AMSET without the carriers' screening of phonons (r2SCAN's bands fitted to HSE06's, with spin-orbit coupling) gives La6TeO12 (R-3, #148) (temperature: 900, bands: hse06, carriers: electrons, doping: 19) an electron mobility at 900 K (AMSET) of 1 cm² V⁻¹ s⁻¹, an AMSET-calculated n-type mobility at 900 K along the axis with the second-highest mobility of 2 cm² V⁻¹ s⁻¹, a ratio of POP to total scattering rate for electrons in the pristine crystal at T = 900 K of 99 %, a Fröhlich scattering rate for electrons in the pristine material at 900 K of 887.7 per ps, an AMSET-calculated mobility at 900 K for an electron concentration of 10¹⁹ cm⁻³ of 1 cm² V⁻¹ s⁻¹ and a σ (AMSET, ne = 10¹⁹ cm⁻³, T = 900 K) of 2 S/cm.

AMSET without the carriers' screening of phonons (r2SCAN's bands fitted to HSE06's, with spin-orbit coupling) predicts that Ge2SeS (Pmc21, #26) (temperature: 900, bands: hse06, carriers: electrons, doping: 19) has an electron mobility at 900 K (AMSET) of 14 cm² V⁻¹ s⁻¹, an AMSET-calculated n-type mobility at 900 K along the axis with the second-highest mobility of 13 cm² V⁻¹ s⁻¹, a ratio of POP to total scattering rate for electrons in the pristine crystal at T = 900 K of 82 %, a Fröhlich scattering rate for electrons in the pristine material at 900 K of 176.9 per ps, an AMSET-calculated mobility at 900 K for an electron concentration of 10¹⁹ cm⁻³ of 13 cm² V⁻¹ s⁻¹ and a σ (AMSET, ne = 10¹⁹ cm⁻³, T = 900 K) of 21 S/cm.

AMSET without the carriers' screening of phonons (r2SCAN's bands fitted to HSE06's, with spin-orbit coupling) predicts that Ba3GaN3 (Pnma, #62) (temperature: 900, bands: hse06, carriers: electrons, doping: 19) has an electron mobility at 900 K (AMSET) of 13 cm² V⁻¹ s⁻¹, an AMSET-calculated n-type mobility at 900 K along the axis with the second-highest mobility of 14 cm² V⁻¹ s⁻¹, a ratio of POP to total scattering rate for electrons in the pristine crystal at T = 900 K of 96 %, a Fröhlich scattering rate for electrons in the pristine material at 900 K of 336.9 per ps, an AMSET-calculated mobility at 900 K for an electron concentration of 10¹⁹ cm⁻³ of 12 cm² V⁻¹ s⁻¹ and a σ (AMSET, ne = 10¹⁹ cm⁻³, T = 900 K) of 19 S/cm.

AMSET without the carriers' screening of phonons (r2SCAN's bands fitted to HSE06's, with spin-orbit coupling) predicts that NaCu3O2 (Ibam, #72) (temperature: 900, bands: hse06, carriers: electrons, doping: 19) has an electron mobility at 900 K (AMSET) of 4 cm² V⁻¹ s⁻¹, an AMSET-calculated n-type mobility at 900 K along the axis with the second-highest mobility of 4 cm² V⁻¹ s⁻¹, a ratio of POP to total scattering rate for electrons in the pristine crystal at T = 900 K of 94 %, a Fröhlich scattering rate for electrons in the pristine material at 900 K of 347.1 per ps, an AMSET-calculated mobility at 900 K for an electron concentration of 10¹⁹ cm⁻³ of 4 cm² V⁻¹ s⁻¹ and a σ (AMSET, ne = 10¹⁹ cm⁻³, T = 900 K) of 6 S/cm.

AMSET without the carriers' screening of phonons (r2SCAN's bands fitted to HSE06's, with spin-orbit coupling) predicts that beta-iron disilicide has an electron mobility at 900 K (AMSET) of 1 cm² V⁻¹ s⁻¹, an AMSET power factor at 900 K and optimal electron doping of 14.4 μW/(cm K²), an n-type Seebeck coefficient S (10¹⁹ cm⁻³, 900 K, AMSET) of -683 μV/K, a maximum n-type thermoelectric figure of merit at 900 K for an assumed κL of 1.07, an AMSET-calculated n-type mobility at 900 K along the axis with the second-highest mobility of 1 cm² V⁻¹ s⁻¹ and a Fröhlich scattering rate for electrons in the pristine material at 900 K of 161.1 per ps.

AMSET without the carriers' screening of phonons (r2SCAN's bands fitted to HSE06's, with spin-orbit coupling) gives ThZr6Ni7In3PbBi3 (R3, #146) (temperature: 900, bands: hse06, carriers: electrons, doping: 19) an electron mobility at 900 K (AMSET) of 69 cm² V⁻¹ s⁻¹, an AMSET-calculated n-type mobility at 900 K along the axis with the second-highest mobility of 69 cm² V⁻¹ s⁻¹, a ratio of POP to total scattering rate for electrons in the pristine crystal at T = 900 K of 98 %, a Fröhlich scattering rate for electrons in the pristine material at 900 K of 43.0 per ps, an AMSET-calculated mobility at 900 K for an electron concentration of 10¹⁹ cm⁻³ of 64 cm² V⁻¹ s⁻¹ and a σ (AMSET, ne = 10¹⁹ cm⁻³, T = 900 K) of 246 S/cm.

AMSET without the carriers' screening of phonons (r2SCAN's bands fitted to HSE06's, with spin-orbit coupling) gives Cs2BiVO6 (Pnma, #62) (temperature: 900, bands: hse06, carriers: electrons, doping: 19) an electron mobility at 900 K (AMSET) of 1 cm² V⁻¹ s⁻¹, an AMSET-calculated n-type mobility at 900 K along the axis with the second-highest mobility of 0.0 cm² V⁻¹ s⁻¹, a ratio of POP to total scattering rate for electrons in the pristine crystal at T = 900 K of 88 %, a Fröhlich scattering rate for electrons in the pristine material at 900 K of 1628.1 per ps, an AMSET-calculated mobility at 900 K for an electron concentration of 10¹⁹ cm⁻³ of 1 cm² V⁻¹ s⁻¹ and a σ (AMSET, ne = 10¹⁹ cm⁻³, T = 900 K) of 1 S/cm.

AMSET, without screening, in r2SCAN with spin-orbit coupling gives Au3TaTe4 (P-43m, #215) (temperature: 900, carriers: electrons, doping: 19) an electron mobility at 900 K (AMSET) of 3 cm² V⁻¹ s⁻¹, an n-type Seebeck coefficient S (10¹⁹ cm⁻³, 900 K, AMSET) of -617 μV/K and an AMSET power factor at 900 K and optimal electron doping of 15.5 μW/(cm K²).

AMSET without the carriers' screening of phonons (r2SCAN's bands fitted to HSE06's, with spin-orbit coupling) gives In6MoO12 (R-3, #148) (temperature: 900, bands: hse06, carriers: electrons, doping: 19) an electron mobility at 900 K (AMSET) of 0.0 cm² V⁻¹ s⁻¹, an AMSET-calculated n-type mobility at 900 K along the axis with the second-highest mobility of 0.0 cm² V⁻¹ s⁻¹, a ratio of POP to total scattering rate for electrons in the pristine crystal at T = 900 K of 98 %, a Fröhlich scattering rate for electrons in the pristine material at 900 K of 1284.0 per ps, an AMSET-calculated mobility at 900 K for an electron concentration of 10¹⁹ cm⁻³ of 0.0 cm² V⁻¹ s⁻¹ and a σ (AMSET, ne = 10¹⁹ cm⁻³, T = 900 K) of 0.00 S/cm.

AMSET without the carriers' screening of phonons (r2SCAN's bands fitted to HSE06's, with spin-orbit coupling) gives SnGeSeS (P21/m, #11) an electron mobility at 900 K (AMSET) of 33 cm² V⁻¹ s⁻¹, an AMSET power factor at 900 K and optimal electron doping of 38.3 μW/(cm K²), an n-type Seebeck coefficient S (10¹⁹ cm⁻³, 900 K, AMSET) of -437 μV/K, a maximum n-type thermoelectric figure of merit at 900 K for an assumed κL of 1.44, an AMSET-calculated n-type mobility at 900 K along the axis with the second-highest mobility of 31 cm² V⁻¹ s⁻¹ and a Fröhlich scattering rate for electrons in the pristine material at 900 K of 127.7 per ps.

AMSET without the carriers' screening of phonons (r2SCAN's bands fitted to HSE06's, without spin-orbit coupling) gives Bi6WO12 (R-3, #148) (temperature: 900, bands: hse06, carriers: electrons, doping: 19) an electron mobility at 900 K (AMSET) of 2 cm² V⁻¹ s⁻¹, an AMSET-calculated n-type mobility at 900 K along the axis with the second-highest mobility of 2 cm² V⁻¹ s⁻¹, a ratio of POP to total scattering rate for electrons in the pristine crystal at T = 900 K of 99 %, a Fröhlich scattering rate for electrons in the pristine material at 900 K of 783.6 per ps, an AMSET-calculated mobility at 900 K for an electron concentration of 10¹⁹ cm⁻³ of 2 cm² V⁻¹ s⁻¹ and a σ (AMSET, ne = 10¹⁹ cm⁻³, T = 900 K) of 2 S/cm.

AMSET without the carriers' screening of phonons (r2SCAN's bands fitted to HSE06's, with spin-orbit coupling) gives CaMo2O4 (P-1, #2) (temperature: 900, bands: hse06, carriers: electrons, doping: 19) an electron mobility at 900 K (AMSET) of 3 cm² V⁻¹ s⁻¹, an AMSET-calculated n-type mobility at 900 K along the axis with the second-highest mobility of 1 cm² V⁻¹ s⁻¹, a ratio of POP to total scattering rate for electrons in the pristine crystal at T = 900 K of 96 %, a Fröhlich scattering rate for electrons in the pristine material at 900 K of 283.7 per ps, an AMSET-calculated mobility at 900 K for an electron concentration of 10¹⁹ cm⁻³ of 3 cm² V⁻¹ s⁻¹ and a σ (AMSET, ne = 10¹⁹ cm⁻³, T = 900 K) of 5 S/cm.

AMSET without the carriers' screening of phonons (r2SCAN's bands fitted to HSE06's, with spin-orbit coupling) predicts that TlBiS4 (Pcca, #54) (temperature: 900, bands: hse06, carriers: electrons, doping: 19) has an electron mobility at 900 K (AMSET) of 12 cm² V⁻¹ s⁻¹, an AMSET-calculated n-type mobility at 900 K along the axis with the second-highest mobility of 12 cm² V⁻¹ s⁻¹, a ratio of POP to total scattering rate for electrons in the pristine crystal at T = 900 K of 97 %, a Fröhlich scattering rate for electrons in the pristine material at 900 K of 306.0 per ps, an AMSET-calculated mobility at 900 K for an electron concentration of 10¹⁹ cm⁻³ of 11 cm² V⁻¹ s⁻¹ and a σ (AMSET, ne = 10¹⁹ cm⁻³, T = 900 K) of 19 S/cm.

AMSET without the carriers' screening of phonons (r2SCAN's bands fitted to HSE06's, with spin-orbit coupling) gives Rb4HgGa12Sb6P4 (I-43m) (temperature: 900, bands: hse06, carriers: electrons, doping: 19) an electron mobility at 900 K (AMSET) of 61 cm² V⁻¹ s⁻¹, an AMSET-calculated n-type mobility at 900 K along the axis with the second-highest mobility of 61 cm² V⁻¹ s⁻¹, a ratio of POP to total scattering rate for electrons in the pristine crystal at T = 900 K of 91 %, a Fröhlich scattering rate for electrons in the pristine material at 900 K of 55.2 per ps, an AMSET-calculated mobility at 900 K for an electron concentration of 10¹⁹ cm⁻³ of 52 cm² V⁻¹ s⁻¹ and a σ (AMSET, ne = 10¹⁹ cm⁻³, T = 900 K) of 83 S/cm.

AMSET without the carriers' screening of phonons (r2SCAN's bands fitted to HSE06's, with spin-orbit coupling) predicts that Mg2Cd2Te3Se (C2, #5) has an electron mobility at 900 K (AMSET) of 59 cm² V⁻¹ s⁻¹, an AMSET power factor at 900 K and optimal electron doping of 4.4 μW/(cm K²), an n-type Seebeck coefficient S (10¹⁹ cm⁻³, 900 K, AMSET) of -220 μV/K, a maximum n-type thermoelectric figure of merit at 900 K for an assumed κL of 0.31, an AMSET-calculated n-type mobility at 900 K along the axis with the second-highest mobility of 58 cm² V⁻¹ s⁻¹ and a Fröhlich scattering rate for electrons in the pristine material at 900 K of 147.8 per ps.